MoTlOCl4 in No. 5, -0.75% equibiaxial strain in (100)
functional: rVV10
volume: 23.8 Å^3/atom

BeCd3S4 in No. 215, +1% (001) biaxial strain, out-of-plane dimension fixed
functional: BLYP+D3(BJ)
lowest optical phonon frequency at Γ (imaginary shown as negative): 53.08 cm-1
average high-frequency dielectric constant: 5.996
long-wavelength refractive index n∞ averaged over polarisation directions: 2.449
birefringence (ne − no): -0.007

Sr3GaO in No. 221
functional: DFT (r2SCAN)
DOS near EF (about ±0.2 eV): 0.910 states/eV per atom

Sn3SiGe4 in R3m
functional: optB88-vdW
theoretical band gap: 0.00 eV

Mg3Y3IrSi2 in No. 189
functional: PET-OMat-S (machine-learned potential)
bulk modulus K: 77 GPa

La4Hf in No. 166, at p = 2 GPa
functional: hybrid DFT (HSE06)
DOS near EF (about ±0.2 eV): 1.129 states/eV per atom

Na2CdBr4 in No. 65
functional: PBEsol+D3(BJ)
total (electronic + ionic) dielectric constant: 6.2

Bi5SbWO12 in P1
functional: DFT (PBEsol)
total (electronic + ionic) dielectric constant: 47.5

ordered Mg0.5Hg0.5O in No. 166
functional: SG4
C13: 56.87 GPa
C33: 412.6 GPa
C44: 1.84 GPa
Poisson's ratio (Voigt–Reuss–Hill average): 0.387

B3NP2 in Imm2, +3.6% uniaxial strain along [001]
functional: PET-OMAD-S (machine-learned potential)
strain energy per atom: 13.66 meV/atom
uniaxial stress (tension positive): 13.17 GPa

Nb5Ru in No. 123, uniaxial strain ε = +1.6% along [100]
functional: PET-OMat-S (machine-learned potential)
lowest optical phonon frequency at Γ (imaginary shown as negative): 71.72 cm-1

Ba2LaBiO6 in No. 12, uniaxial strain ε = -4.5% along [010]
functional: HSE12
volume: 16.4 Å^3/atom

Mg2ZnCd3Se6 in No. 1
functional: DFT (r2SCAN)
effective mass of electrons: 0.16 mₑ

HfTaN in No. 31
functional: DFT (PBEsol)
remark: without LO-TO splitting
top zone-centre optical mode: 590 cm-1

Nb4Mo in No. 87
functional: DFT (r2SCAN)
volume: 17.5 Å^3/atom

Ge2As2Te5 in No. 164, uniaxial strain ε = -0.75% along [11-20]
functional: hybrid DFT (HSE06)
theoretical band gap: 0.50 eV

Zr6NiInGa in No. 174
functional: DFT (r2SCAN)
theoretical band gap: 0.00 eV

TiAgAl3 in P3m1
functional: optB88-vdW
DOS near EF (about ±0.2 eV): 0.643 states/eV per atom

Ag2CdSiSe3Te in No. 8, -1.5% equibiaxial strain in (100)
functional: PET-OMAD-S (machine-learned potential)
lowest optical phonon frequency at Γ (imaginary shown as negative): 27.72 cm-1

NbTa2 in No. 227, using the ZrTa2 cell parameters
functional: hybrid DFT (HSE06)
DOS near EF (about ±0.2 eV): 1.378 states/eV per atom

CsNa2SbSeS3 in No. 8
functional: SOGGA11
remark: doubtful: it includes the strain energy of another functional's geometry
heat of formation: -0.60 eV atom⁻¹

InGaSSe2 in No. 9, -0.5% equibiaxial strain in (010)
functional: PET-MAD-S 1.6 (machine-learned potential)
volume: 26.2 Å^3/atom

BeZn2SSe2 in No. 44
functional: PET-OMat-S+D3(BJ) (machine-learned potential)
heat of formation: -0.75 eV atom⁻¹

TiSiC2 in No. 160, uniaxial strain ∥ [0001]: +1%, transverse dimensions constant
functional: sX-LDA
theoretical smallest direct gap: 1.903 eV

Pd2Si in No. 129
functional: rSCAN
heat of formation: -0.61 eV atom⁻¹
measured: Pd2Si (P-62m): formation enthalpy -240 kJ/mol, or -0.828 eV/atom (298 K)

Zr2Cr3Ir in No. 166
functional: mBEEF
heat of formation: -0.16 eV atom⁻¹

SiS2F5 in No. 12
functional: DFT-LDA
volume: 13.6 Å^3/atom

NaCuHgSnSe4 in No. 82, +2.4% (110) biaxial strain, out-of-plane dimension fixed
functional: SevenNet-0 (machine-learned potential)
remark: without LO-TO splitting
top zone-centre optical mode: 186 cm-1

RbMgSbBr6 in P312
functional: DFT (PBEsol)
remark: doubtful: two programs disagree under PBEsol
effective mass of electrons: 0.93 mₑ

MgYPdCu in F-43m
functional: sX-LDA
theoretical band gap: 0.00 eV

YPd5Sn in No. 123
functional: DFT (r2SCAN)
electron-phonon resistivity at 300 K: 7.3 μΩ·cm

LaMg in No. 63
functional: SG4
lowest optical phonon frequency at Γ (imaginary shown as negative): -45.74 cm-1